{"formula": "K4PbU3O12", "sg": "Im-3m, #229", "xc": "r2SCAN meta-GGA", "elastic constant (C11) [GPa]": 222, "elastic constant (C12) [GPa]": 45.8, "elastic constant (C44) [GPa]": 26.7}